Calculated properties

crystal  system  theory  remark  conduction band minimum below the vacuum level [eV]
MoSSe  2D slab, bilayer, one layer rotated by 180°, S at the hollow site  r2SCAN  doubtful  3.72
BiAsSe2Te  sheet, two layers, parallel, Te over Bi  HSEsol  doubtful  5.40
SnS2  sheet  PBE+D3(BJ)  -  5.23
InTe  2D slab, two monolayers stacked with a 180° twist, tellurium above indium  HSE03  -  3.93
WSSe  2D slab, bilayer, parallel stacking, S above a hollow site  LAK  doubtful  3.18
MoTe2  2D slab, two monolayers stacked with a 180° twist, tellurium above molybdenum  r2SCAN  -  3.89
Y2Te2Se  2D slab, bilayer, one layer rotated by 180°, Te directly above Te  HSE06  -  4.99
InGaSe2  2D slab, two monolayers stacked with a 180° twist, selenium above indium  PBE+D3(BJ)  doubtful  4.72
Bi2SeTe2  2D slab  HSE06  -  4.35
MoSeTe  2D slab, bilayer, parallel stacking, Te above a hollow site  HSE06  doubtful  4.67
WSeTe  2D slab, two monolayers stacked with a 180° twist, selenium above tellurium  r2SCAN  doubtful  3.18
WSe2  2D slab, bilayer, parallel stacking, Se over W  r2SCAN+rVV10  doubtful  3.78
InGaSeTe  2D slab, bilayer, parallel stacking, Se above a hollow site  PBE0@PBE  doubtful  4.07
Sb2Se3  2D slab, two monolayers stacked with a 180° twist, selenium above deeper-lying selenium  optB88-vdW  -  5.15
Ga2TeSe  2D slab, bilayer, parallel stacking, Te over Se  HSE06  doubtful  4.22
InGaS2  sheet, two layers, turned 180°, S over Ga  PBE+D3  doubtful  4.34
ScGe2SbS5  2D slab  rVV10  doubtful  5.71
ScSbSe2Te  sheet, two layers, parallel, Te over Se  LDA  doubtful  4.21
HfSe2  2D slab, bilayer, one layer rotated by 180°, Se directly above Se  LDA  -  5.91
SnSe2  2D slab  HSE06@PBE  -  5.03
GeBiSbTe4  2D slab  r2SCAN+rVV10  doubtful  4.75
CaCl2  2D slab, bilayer, one layer rotated by 180°, Cl directly above Cl  HSE06@PBE  -  1.80
BiSbTe3  sheet, two layers, turned 180°, Te over Sb  PBE+D3(BJ)  -  4.30
GaSe  2D slab, bilayer, one layer rotated by 180°, Se at the hollow site  PBE+D3(BJ)  -  3.99